{"formula": "ordered Cd0.75Mg0.25S0.75Se0.25", "sg": "P3m1", "xc": "PET-OMat-S (machine-learned potential)", "VRH shear modulus G [GPa]": 16.91, "E_VRH [GPa]": 45.68, "elastic stiffness constant C11 [GPa]": 74.60, "elastic stiffness constant C12 [GPa]": 42.38, "elastic stiffness constant C13 [GPa]": 35.83, "elastic stiffness constant C33 [GPa]": 81.57}
{"formula": "Ga2InN3", "sg": "Imm2", "case": "pressure: 1 GPa", "xc": "GGA-PBEsol", "me* [m₀]": 0.09}